First-principles data

GGA-PBEsol predicts that TiSi2O6 (space group C222) (+1.5% biaxial strain in the (001) plane, other dimensions held) has an avg. NN distance rNN of 1.654 Å, a minimum first-shell distance around Ti of 1.814 Å and a longest Ti–neighbour distance in the first coordination sphere of 1.814 Å.
GGA-PBEsol gives Na2TaNbO6 (space group Fm-3m) (+2% uniaxial strain along [110], other dimensions held) (remark: doubtful) an average electron effective mass of 0.40 mₑ.
GGA-PBEsol predicts that SrAl2Si2 (space group P-3m1) (-1% uniaxial strain along [0001]) has a calculated band gap Eg of 0.00 eV.
GFN1-xTB (tight binding) gives Al2PAs (space group R3m) (-1.5% uniaxial strain along [1-100], other dimensions held) an E(ε) − E(0) of 1.884 meV atom⁻¹ and a tension-positive uniaxial stress of -1.895 GPa.